First-principles data

amorphous GeO2, reaction Ge-O + HCl → Ge-Cl + H-O of one molecule with one Ge-O bond, at one 1.75 Å bond picked for a low transition state, with the attacked Ge bonded to 4 O, and the leaving O to 2 Ge at an angle of 119° to the bond, in the product by r2SCAN+rVV10 (remark: a learned potential made the glass) -> distance from the attacked Ge to the leaving O 2.84 Å, distance from the attacked Ge to the molecule's Cl 2.13 Å, distance from the molecule's Cl to the transferred H 3.40 Å, distance from the leaving O to the transferred H 0.98 Å